{"formula": "vacancy of Sb beside a vacancy of Sb in free-standing monolayer antimonene (buckled honeycomb)", "xc": "HSE06", "remark": "such values missed their lab check", "transition level above valence band (0/-1) [eV]": 1.68, "transition level below conduction band (0/-1) [eV]": 0.12, "transition level relative to the vacuum level (0/-1) [eV]": -3.57}
{"formula": "YAl3N4", "sg": "Cm", "case": "substitutional Zn impurity at the Al site (ZnAl), ordered alloy, Wyckoff position 2a, coordinated by 4 N at an average distance of 1.96 Å", "xc": "G0W0 from r2SCAN + r2SCAN relaxation energies", "remark": "may be too deep; the host's gap may be too narrow; not converged with the cell's size; not checked against measurements", "transition level above valence band (0/-1) [eV]": 0.71}
{"formula": "Zn on Sn's site in free-standing monolayer 1T-SnSe2", "xc": "HSE06", "remark": "a shallow level, mostly set by the cell's size; depends on the cell's size; the same atoms are lower as another defect; such values missed their lab check", "transition level above valence band (+2/+1) [eV]": 0.61, "transition level below conduction band (+2/+1) [eV]": 0.91, "transition level relative to the vacuum level (+2/+1) [eV]": -5.97}
{"formula": "Ge", "case": "H at an interstitial site (H_i), overall spin moment 0 μB when the defect charge is +1, 1 μB when it is 0", "xc": "DD-r2SCAN", "remark": "one charge is never the lowest (negative U); depends on the cell's size", "transition level above valence band (+1/0) [eV]": 0.59, "transition level below conduction band (+1/0) [eV]": 0.12}
{"formula": "AlN", "case": "complex of a substitutional O impurity at the N site and a substitutional Zn impurity at the Al site (ON–ZnAl), lowest formation energy configuration for each q", "xc": "r2SCAN", "remark": "one charge would lose its carrier to a band; not checked against measurements", "transition level above valence band (+1/0) [eV]": -0.01, "pressure coefficient of the transition level's height above the valence band (+1/0) [meV/GPa]": 1, "pressure coefficient of the transition level's depth below the conduction band (+1/0) [meV/GPa]": 41}
{"formula": "zincblende SiC", "case": "substitutional Hf impurity at the C site (HfC)", "xc": "G0W0 from r2SCAN + r2SCAN relaxation energies", "remark": "spin-orbit coupling matters here, and is left out; less sure for a partly filled d or f shell; an unsure finite-size correction; not converged with the cell's size; not checked against measurements", "transition level above valence band (+3/+2) [eV]": 0.38}
{"formula": "monoclinic ZrO2", "case": "complex of a vacancy on the O sublattice and H at an interstitial site (V_O–H_i), lowest formation energy configuration for each q", "xc": "r2SCAN", "remark": "one charge would lose its carrier to a band; not checked against measurements", "transition level above valence band (-1/-2) [eV]": 4.23, "pressure coefficient of the transition level's height above the valence band (-1/-2) [meV/GPa]": 10, "pressure coefficient of the transition level's depth below the conduction band (-1/-2) [meV/GPa]": -9}
{"formula": "rutile TiO2", "sg": "P42/mnm", "case": "interstitial Ta", "xc": "DD-RSH-CAM", "remark": "a lower state may be missing; spin-orbit coupling matters here, and is left out; less sure for a partly filled d or f shell; the guest may have taken a host atom's site; this method missed its lab check", "transition level above valence band (+4/+3) [eV]": 3.69, "transition level below conduction band (+4/+3) [eV]": 0.38}